At the r2SCAN meta-GGA level, grain-boundary Ga in fcc Al, S11 (113)[1-10] symmetric tilt boundary (solute at its minimum-energy site, area per solute 0.93 nm²) shows a distance from the Ga solute to the nearest Al atom of 2.64 angstrom, a Bader charge on the Ga solute atom of -0.95 e and a volume of the Voronoi polyhedron around the Ga solute of 16.6 Å³.